{"formula": "triclinic Si₃GeS₄Se₄", "sg": "P1, #1", "xc": "r2SCAN+D3(BJ)-ATM", "remark": "doubtful: it includes the strain energy of another functional's geometry", "energy of mixing from GeSSe and SiSSe in the Cc structure [meV/atom]": -1.674}